First-principles data

r²SCAN+rVV10 gives K9Sc6Sb7Se24(001) surface (C2/m, no. 12) an ionisation energy of 5.14 eV.
HSE06 predicts that HgZn3Te4 (Pmc21, no. 26) has a computed bandgap of 1.48 eV.
r2SCAN gives CsSr6Nb16O32 (Pmm2) a magnetic moment of 0.00 Bohr magnetons per atom.
r²SCAN+rVV10 gives Sc2Te3 (scandium(III) telluride) (C2/m, no. 12) (spin-paired calculation) a formation energy from the elements of -1.40 eV atom⁻¹.
r²SCAN+rVV10 gives Sb4As2Te2Se (P-3m1, no. 164) a ρ_calc of 6.22 g/cm^3, an energy above the convex hull of competing phases of 28 meV per atom, an E_coh of 2.86 eV atom⁻¹ and an electronic DOS g(E_F) of 0.06 per eV per atom.
r2SCAN predicts that the (1-10) surface of Bi12AuTa3O28 (P1) (remark: may be polar) has a surface energy of 0.61 J m-2.
r2SCAN predicts that Zr2O3I2 (C2/m, no. 12) has a ρ_calc of 5.55 g/cm^3, an energy above the convex hull of competing phases of 101 meV per atom and an E_coh of 5.90 eV atom⁻¹.
r2SCAN predicts that SrLaO2(O2) (Cm, no. 8) has a bulk modulus B_0 of 68 GPa.
r²SCAN+U predicts that WMo2O6 (I4/m) has a formation energy from the elements of -2.00 eV atom⁻¹.
r2SCAN gives HfMo2O8 (R-3) a magnetic moment of 0.00 Bohr magnetons per atom.
HSEsol gives Rb2BaCa2HfO6 (C2/m) a formation energy from the elements of -2.73 eV atom⁻¹.
HSE06+D3 predicts that CsSb (cesium monoantimonide) (Cmcm, no. 63) has a ρ_calc of 4.93 g/cm^3 and an energy above the convex hull of competing phases of 30 meV per atom. In experiments on CsSb (P212121), the density is 4.58 g/cm³ (X-ray).